Computed values

At the PBEsol level, Mn₂Fe₂Ni (I4mm) (under uniaxial strain of +0.5% in the [001] direction) (remark: doubtful) shows a net magnetization of 0.85 μB per atom. According to r2SCAN, CaFe₂Si₂N (I4/mmm) has a net magnetization of 0.55 μB per atom.